Calculated properties

formula & space group & case & method & remark & ⟨vF⟩ [×10⁵ m/s] \\
\hline
Co2Al9 & P21/c, no. 14 & crystal structure from r²SCAN, cell edges a, b, c in order of increasing length & LAK & - & 5.42 \\
RbHg2 & Imma, no. 74 & crystal structure from r²SCAN, cell edges a, b, c in order of increasing length & r2SCAN with spin–orbit coupling & - & 5.39 \\
Ba3Al2Sn2 & Immm, no. 71 & crystal structure from r²SCAN, cell edges a, b, c in order of increasing length & DFT-r2SCAN & - & 4.04 \\
osmium(IV) oxide & Pa-3, no. 205 & cell and coordinates from the r²SCAN meta-GGA & DFT-HSE06 & - & 4.20 \\
Lu5Tl3 & P63/mcm, no. 193 & cell and coordinates from the r²SCAN meta-GGA & DFT-HSE06 & - & 2.68 \\
L12 Pt3Al & - & cell and coordinates from the r²SCAN meta-GGA & r2SCAN with spin–orbit coupling & the lattice has imaginary phonons at 295 K in one or more functionals & 3.92 \\
Td-niobium iridium tetratelluride & - & crystal structure from r²SCAN, cell edges a, b, c in order of increasing length & DFT-PBEsol & without dispersion, so weakly bound layers or chains may lie too far apart & 2.44 \\
η-AuSn4 & Ccce & r2SCAN structure, axes c < a < b & DFT-PBEsol & - & 8.71 \\
CsCl-type TiRe & - & cell and coordinates from the r²SCAN meta-GGA & r2SCAN with spin–orbit coupling & - & 7.40 \\
Ti2Ag & I4/mmm, no. 139 & cell and coordinates from the r²SCAN meta-GGA & DFT-PBEsol & - & 4.27 \\
CaF2-type nickel disilicide & - & cell and coordinates from the r²SCAN meta-GGA & DFT-r2SCAN & - & 8.10 \\
Ca6Cu2Sn7 & C2/m, no. 12 & r²SCAN geometry, b < c < a setting & LAK & - & 7.61 \\
MgHg & Pm-3m, no. 221 & cell and coordinates from the r²SCAN meta-GGA & DFT-r2SCAN & - & 15.8 \\
SrAl2Si2 & P-3m1, no. 164 & cell and coordinates from the r²SCAN meta-GGA & LAK & its Fermi surface is small, so slight doping could change this greatly & 2.72 \\
Li4Sr3Sb4 & Immm & r2SCAN structure, axes a < b < c & DFT-r2SCAN & without dispersion, so weakly bound layers or chains may lie too far apart; its Fermi surface is small, so slight doping could change this greatly & 3.67 \\
Ba3CrN3 & P63/m, no. 176 & cell and coordinates from the r²SCAN meta-GGA & LAK & the structure isn't fully relaxed & 3.62 \\